Calculated properties

crystal & symmetry & case & theory & remark & formation energy [eV] \\
\hline
TiSnS3Se & P3m1, trigonal & neutral native Sn interstitial (Sn_{i}), vs. pure elements, 24 atoms/cell & PBE+D3(BJ) & - & 0.48 \\
InAl2Sb3 & P3m1, trigonal & neutral missing Sb atom (v_{Sb}) (site 4 of 6), vs. pure elements, 36 atoms/cell & PET-OMAD-S (machine-learned potential) & - & 1.95 \\
WMoSTe3 & P3m1 & neutral S-on-W antisite, 24-atom cell, from the pure elements & PET-MAD-S 1.6 (machine-learned potential) & doubtful: it includes the strain energy of another functional's geometry & 4.16 \\
Ti6Ir7Al16 & Fm-3m, cubic & neutral antisite Ti on the Ir sublattice (Ti_{Ir}) (site 2 of 2), vs. pure elements, 29 atoms/cell & PBE & - & 3.41 \\
KHg2 & Imma, orthorhombic & neutral missing Hg atom (v_{Hg}), 24-atom simulation cell, K-rich chemical potentials & r2SCAN & - & 0.04 \\
MoB2 (molybdenum diboride) & P6_3/mmc, hexagonal & neutral missing B atom (v_{B}) (site 2 of 3), 48-atom simulation cell, B-rich chemical potentials & r2SCAN & - & 0.36 \\
TaNbC & P3m1 & neutral C vacancy, 27-atom cell, from the pure elements & PBEsol & - & 3.02 \\
ordered In0.75Ga0.25P0.5As0.5 & Amm2, orthorhombic & neutral antisite Ga on the In sublattice (Ga_{In}) (site 2 of 2), vs. pure elements, 32 atoms/cell & PBE & doubtful: it includes the strain energy of another functional's geometry & -0.45 \\
In3GaP4 & P-43m & neutral He interstitial, 32-atom cell, from the pure elements & MACE-MPA-0 (machine-learned potential) & - & 0.47 \\
MgSn2SSe2 & P-3m1, trigonal & neutral missing Mg atom (v_{Mg}), vs. pure elements, 24 atoms/cell & SevenNet-0 (machine-learned potential) & - & 2.08 \\
CuAl2-type chromium diantimonide & - & neutral missing Sb atom (v_{Sb}), 24-atom simulation cell, Cr-rich chemical potentials & SevenNet-l3i5 (machine-learned potential) & - & 0.38 \\
GeSi2O6 & C2, monoclinic & neutral missing Ge atom (v_{Ge}), vs. pure elements, 36 atoms/cell & PBE & doubtful: it includes the strain energy of another functional's geometry & 12.31 \\
Ir3SnO8 & P2/m & neutral Sn-on-Ir antisite (site 2 of 2), 24-atom cell, from the pure elements & PBEsol & - & -1.62 \\
YNbO4 & P2/c & neutral O vacancy (4-fold site), 24-atom cell, from the pure elements & SevenNet-l3i5 (machine-learned potential) & - & 5.74 \\
WMo2Si6 & C222 & neutral Mo vacancy, 36-atom cell, from the pure elements & PET-OMAD-S (machine-learned potential) & - & 3.11 \\
Mg2ZnS3 & Immm, orthorhombic & neutral native Zn interstitial (Zn_{i}), vs. pure elements, 30 atoms/cell & PBE & - & 2.31 \\
cubic Laves phase NbCr2 & - & neutral missing Nb atom (v_{Nb}), 24-atom simulation cell, Cr-rich chemical potentials & r2SCAN & doubtful: it includes the strain energy of another functional's geometry & 4.86 \\
SrMg2Bi2 & P-3m1, trigonal & neutral antisite Mg on the Sr sublattice (Mg_{Sr}), vs. pure elements, 30 atoms/cell & r2SCAN & - & 2.56 \\
Cu (copper) & I4/mmm, tetragonal & neutral native Cu interstitial (Cu_{i}), 27-atom supercell at -0.8% equibiaxial strain parallel to (001), pure elements as reservoirs & LDA & doubtful: it includes the strain energy of another functional's geometry & 3.05 \\
ordered Ge0.7Si0.3 & R3m, rhombohedral & neutral antisite Ge on the Si sublattice (Ge_{Si}) (site 3 of 3), 40-atom simulation cell, Ge-rich chemical potentials & revPBE & doubtful: it includes the strain energy of another functional's geometry & 0.19 \\
ZrSi2-type hafnium disilicide & - & neutral missing Hf atom (v_{Hf}), 30-atom simulation cell, Hf-rich chemical potentials & WC & doubtful: it includes the strain energy of another functional's geometry & 3.12 \\
Cs2ScAgCl6 & Fm-3m, cubic & neutral antisite Ag on the Cs sublattice (Ag_{Cs}), vs. pure elements, 30 atoms/cell & AM05 & doubtful: it includes the strain energy of another functional's geometry & 4.58 \\
Cd4Hg2S3Se3 & P3m1 & neutral Se-on-S antisite (next to 1 Cd and 3 Hg), 36-atom cell, from the pure elements & PBE+D3(BJ) & doubtful: it includes the strain energy of another functional's geometry & 0.18 \\
fluorite-type PtSn2 & Fm-3m, cubic & neutral antisite Sn on the Pt sublattice (Sn_{Pt}), 24-atom simulation cell, Sn-rich chemical potentials & PBEsol & doubtful: it includes the strain energy of another functional's geometry & 0.77 \\
theta-Al2Cu & I4/mcm, tetragonal & neutral antisite Al on the Cu sublattice (Al_{Cu}), 24-atom simulation cell, Al-rich chemical potentials & MS2 & doubtful: it includes the strain energy of another functional's geometry & 0.17 \\
ordered Ba0.5Sr0.5TiO3 & Pm, monoclinic & neutral missing O atom (v_{O}) (site 3 of 4), vs. pure elements, 30 atoms/cell & MACE-MPA-0 (machine-learned potential) & - & 4.99 \\
TiAl3O6 & R3, rhombohedral & neutral missing Al atom (v_{Al}) (site 1 of 3), vs. pure elements, 40 atoms/cell & PBEsol & - & 0.72 \\
WMo7N8 & Cm & neutral Mo vacancy (site 4 of 5), 32-atom cell, from the pure elements & PBE & - & 0.80 \\
ordered Ge0.25Si0.75O2 & Cmmm, orthorhombic & neutral native O interstitial (O_{i}), vs. pure elements, 24 atoms/cell & PBEsol & - & 4.32 \\
Si4C3Ge & P-43m, cubic & neutral missing C atom (v_{C}), vs. pure elements, 64 atoms/cell & PET-MAD-S 1.6 (machine-learned potential) & - & 0.34 \\
TiSn2S6 & P-3m1, trigonal & neutral missing Ti atom (v_{Ti}), vs. pure elements, 36 atoms/cell & vdW-DF-cx & doubtful: it includes the strain energy of another functional's geometry & 6.40 \\
ordered Na0.5Li0.5YO2 & P2_1, monoclinic & neutral missing O atom (v_{O}) (site 1 of 4), vs. pure elements, 32 atoms/cell & PBE & doubtful: it includes the strain energy of another functional's geometry & 6.46 \\